Computed values

DFT (r2SCAN) gives Al<sub>3</sub>TaW<sub>2</sub> (space group Cmmm) a volume per atom of 15.6 A^3/atom. DFT (r2SCAN) gives FeCoSi2 (space group P4/mmm) a volume per atom of 10.3 A^3/atom. DFT (r2SCAN) predicts that AuCs<sub>5</sub>O<sub>2</sub>Te (space group P4/mmm) has a volume per atom of 39.0 A^3/atom. PET-OMat-S (machine-learned potential) predicts that Al<sub>3</sub>As<sub>2</sub>Sb (space group I-4m2) has a volume per atom of 25.7 A^3/atom.